compound, space group, system, theory, remark, ionization energy [eV], experiment
NaCl-type IK, -, "(001) face, 14.4 Å film", HSE06@PBE, -, 6.42, IK (Fm-3m): ionisation energy 7.19 eV (photoelectric threshold)
HfSSe, -, "neutral Hf vacancy (next to 4 S and 2 Se) in a sheet, 27-atom cell", DFT-LDA, doubtful, 6.41, -
MoS₆W₂, -, isolated sheet, HSE06@PBE, -, 5.95, -
Br₂Pb, Cmce, "isolated sheet, 2 layers", rev-vdW-DF2, -, 7.07, -
tetragonal HfO₂, -, "(100) face, 3.5 Å film", revPBE, -, 5.96, -
As₂O₃, P2₁/c, "isolated sheet, 2 layers", DFT-LDA, -, 6.01, -
zinc-blende AlAs, -, "(110) face, 14.2 Å film", DFT (PBE), -, 5.31, AlAs (F-43m): ionisation energy 6 eV
SnHf2Se6, -, sheet, DFT (PBE), -, 5.95, -